RPBE gives a Ga DB backed by three N atoms near the interface of SiO₂ with the polar faces of GaN (0.7 Å into the GaN from interface 1, the Ga face, (0001), of GaN against SiO2, total charge 0, reaction: among the atoms of Ga-F + H2O, a step that breaks Ga-O, Ga-F and O-H and forms Ga-O, Ga-O and F-H) (remark: one path at one site in one model; an end point may not be fully relaxed; may include a change elsewhere in the stack; the path dips below its end; not checked against measurements) an energy difference between final and initial states, E_f − E_i of 1.24 eV. hybrid DFT (HSE06) predicts that V_N + H near the Al₂SiO₅/GaN(0001) interface (0.8 Å into the GaN from interface 2, the N face, (000-1), of GaN against Al2SiO5) (remark: one site in one model; includes a wider rearrangement of the stack; not checked against measurements) has an energy required to remove the H atom to a free neutral atom at fixed defect charge +1 of 1.30 eV. DFT (PBEsol) gives the band of the antisymmetric C-H stretch of CH3 bonded to In (4 modes per cell) at the reacting site after the step InMe3 → InMe2* + Me* on bare Ru(0001) (1.0 nm² cell) (remark: such values missed their lab check in r2SCAN+rVV10; the product may have lower forms) a mean harmonic wavenumber weighted by IR intensity of 3068 cm-1. DFT (r2SCAN) predicts that (Si, Ti)-codoped t-ZrO₂ (P42/nmc) with dopants on 3.12% and 3.12% of cation sites, respectively (stress-free, one quasi-random Zr30SiTiO64 cell) (remark: not checked against measurements) has a shortest pseudocubic lattice parameter of 5.078 Å, an intermediate pseudocubic lattice parameter of 5.082 Å and a longest pseudocubic lattice parameter of 5.235 Å. ωB97X-D3(BJ) gives gaseous SbMe2(NiPr2)⁻ (doublet, anion of: (diisopropylamido)dimethylantimony) (remark: the ion is at best metastable) a Hirshfeld charge q(Sb) of 0.07 e, a minimum Hirshfeld partial charge on any one CH3 ligand of -0.28 e, a most positive sum of stockholder (Hirshfeld) atomic charges over one methyl ligand of -0.20 e, a stockholder charge on the diisopropylamide ligand of -0.59 e, a Hirshfeld spin on Sb of 0.58 and a lowest net spin N_α − N_β on one Me ligand (Hirshfeld partitioning) of 0.03. r2SCAN with half a core hole predicts that an O atom (neighbours Ga at 1.84 Å (which has 4 O), Ga at 1.84 Å (5 O), Zn at 2.05 Å (4 O)) in amorphous GaZnO_x (Ga/Zn = 2/1) (defect-free, quenched sample 5, 1 eV broadening, energy scale calibrated to ZnO's measured peak) (remark: not checked against measurements; a learned potential made the glass) has a X-ray absorption cross-section σ at O K-edge peak 1 of 2 of 0.97 Mb and a X-ray absorption cross-section σ at the 2nd of 2 O K-edge peaks of 1.12 Mb. r2SCAN+rVV10 predicts that the reaction Ge-H* + SiH(NMe2)3 → Ge-NMe2* + SiH2(NMe2)2 (ligand's swap with surface hydrogen) on Ge(100)-(2×1) with H-Ge-Ge-H surface dimers (1.28 nm² cell) has a ZPE(TS) − ZPE(adsorbed state) of 0.03 eV, a ZPE(TS) − ZPE(separated reactants) of 0.04 eV, a change in zero-point energy on adsorption, before reaction of 0.01 eV and a zero-point energy correction to the reaction energy from the separated reactants to the separated products of 0.00 eV. PBEsol ΔSCF on HSE06 geometries predicts that an N atom (bonded to 2 Al at 1.89 to 2.15 Å and 2 Ga at 1.94 to 1.96 Å; 3.2 Å from the defect's centre; 0.8 Å into the Al0.25Ga0.75N from the interface at the N face (000-1) of Al0.25Ga0.75N) at an N dangling bond (backed by three Al) (charge 0; spin moment 1 μB; 1.3 Å into the Al0.25Ga0.75N from the interface at the N face (000-1) of Al0.25Ga0.75N) in a stack of Al₂O₃ layer on the (0001) surface of Al₀.₂₅Ga₀.₇₅N (remark: atoms' shifts narrowly missed their lab check; one small model of the interface; the glass has partly ordered) has an initial-state N 1s binding energy shift relative to the same atom in the defect-free structure of -0.01 eV and a screening part of the defect-induced N 1s core-level shift (same atom, with vs. without the defect) of -0.03 eV.